DFT results

Compound	Case	Method	⟨Z*⟩ of Ti [e]	⟨Z*⟩ of Hf [e]	⟨Z*⟩ of Zr [e]	⟨Z*⟩ of O [e]
m-phase Hf$_{0.5}$Zr$_{0.5}$O$_{2}$ (P21/c) with a titanium content of 12.5% of all cations	clamped to the polar phase's (111) plane at +2% biaxial strain, in its own lowest orientation, one quasi-random Hf14Zr14Ti4O64 cell	r²SCAN+rVV10	5.19	5.27	5.32	-2.64